Simulation summary

At the DFT (PBEsol) level, the Mo vacancy on Mo/Si-terminated C11b MoSi2(110) (ideal cut) (remark: not checked against measurements; this ideal face wouldn't be stable in equilibrium; may not be converged with the cell's size) shows an effective formation energy, measured from the perfectly stoichiometric bulk crystal at 300 °C of 0.08 eV.